DFT results

4H-SiC (P63mc), Mg on Si's site next to Sc on Si's site, 4H polytype, charge +1, spin 2, on the hexagonal site of Si and the quasi-cubic site of Si, about Cs symmetry, nucleus: C with 4 Si at 1.87 to 1.90 Å, 2.8 Å from the atom with the most spin, mean of 2 alike by r2SCAN on HSE06 geometries (remark: the ground state is unsure) => net spin on the atom (in its Voronoi cell) 0.069 electrons
monoclinic HfO2 (P21/c), F on O's site next to La on Hf's site, charge -1, spin 1/2, on the O site with 3 Hf at a mean 2.08 Å, about C1 symmetry, nucleus: La with 6 O at 2.22 to 2.43 Å and 1 F at 2.34 Å, part of the defect, 4.23 Å from the atom with the most spin by r2SCAN on HSE06 geometries (remark: this charge is never the stable one) => net spin on the atom (in its Voronoi cell) 0.001 electrons
AlN, Sc_{Al}–Mg_{Al}, charge 0, spin 1/2, about Cs symmetry, nucleus: Sc with 4 N at 2.04 to 2.05 Å, part of the defect, 4.98 Å from the atom with the most spin by HSE => net spin on the atom (in its Voronoi cell) 0.006 electrons, net s spin on the atom (in its PAW sphere) 0.001 electrons, net p spin on the atom (in its PAW sphere) 0.002 electrons, net d spin on the atom (in its PAW sphere) 0.006 electrons
ordered Hf0.5Zr0.5O2 (Pc), Sc_{Hf}–C_{O}, polar orthorhombic phase, Hf and Zr in alternate (001) planes, charge 0, spin 1/2, on the O site with 2 Hf and 1 Zr at a mean 2.11 Å, about C1 symmetry, nucleus: Hf with 6 O at 2.09 to 2.39 Å and 1 C at 2.23 Å, 2.23 Å from the atom with the most spin by DD-PBE0 on HSE06 geometries (remark: this charge is never the stable one) => net spin on the atom (in its Voronoi cell) 0.082 electrons
monoclinic ZrO2 (P2_1/c), Ta_{Zr}–Si_{Zr}, charge 0, spin 1/2, about C1 symmetry, nucleus: Si with 3 O at 1.66 to 1.69 Å, part of the defect and with the most spin by HSE (remark: this charge is never the stable one) => net spin on the atom (in its Voronoi cell) 0.611 electrons, net s spin on the atom (in its PAW sphere) 0.174 electrons, net p spin on the atom (in its PAW sphere) 0.174 electrons, net d spin on the atom (in its PAW sphere) 0.007 electrons
Si, Se_{Si}–Pt_{Si}, charge 0, spin 1, about C3v symmetry, nucleus: Pt with 3 Si at 2.31 to 2.32 Å and 1 Se at 2.50 Å, part of the defect and with the most spin by r2SCAN on HSE06 geometries (remark: the ground state is unsure; sensitive to the k-mesh) => net spin on the atom (in its Voronoi cell) 0.448 electrons
zinc-blende GaP (F-43m), S on P's site next to a vacancy of Ga, charge 0, spin 1, about C3v symmetry, nucleus: P with 4 Ga at 2.36 to 2.38 Å, 3.93 Å from the atom with the most spin, mean of 6 alike by r2SCAN on HSE06 geometries => net spin on the atom (in its Voronoi cell) 0.042 electrons
alpha-Al2O3 (R-3c), Hf on Al's site next to Si on Al's site, charge -1, spin 1/2, about C3 symmetry, nucleus: Si with 3 O at 1.87 Å, part of the defect and with the most spin by r2SCAN on HSE06 geometries (remark: this charge is never the stable one) => net spin on the atom (in its Voronoi cell) 0.487 electrons